Calculated properties

Task: estimate the r²SCAN result for SnPt2S2Se4 [C2].
Answer: reciprocal of the direction-averaged inverse hole effective mass 0.690 m0

Task: estimate the r²SCAN result for ScAl3O6 [R3].
Answer: cell length a 4.914 Å and unit cell dimension c 13.22 Å

Task: estimate the LDA result for a neutral Sn vacancy in InSnPBr [R3m] (28-atom cell, from the pure elements) (remark: doubtful: it includes the strain energy of another functional's geometry).
Answer: formation energy 0.65 eV

Q: What does PBE give for the (010) surface of LaTaO4 [Cmc21] (22.0 Å film)?
A: The electron affinity χ is 2.82 eV.

Task: estimate the PBEsol result for Cr2FeCoO6 [R3].
Answer: max. atomic spin moment ms 3.410 Bohr magnetons

Q: What does PBEsol give for delta-titanium(III) nitride (001) (8.4 Å thick film)?
A: The specific surface energy is 1.56 J m⁻².

Task: estimate the PBE0@PBE result for zincblende aluminium arsenide (110) [F-43m] (10.1 Å thick film).
Answer: valence band maximum below the vacuum level 6.10 eV
As measured, AlAs (F-43m) has an ionisation energy of 6 eV.

Q: What does PBE+D3(BJ) give for the neutral point defect S_Se in HfReS2Se2 [P-6m2] (cell size N_atoms = 24)?
A: The mean outward relaxation of the nearest neighbours around the defect is -0.034 Å and the largest displacement of a host atom is 0.045 Å.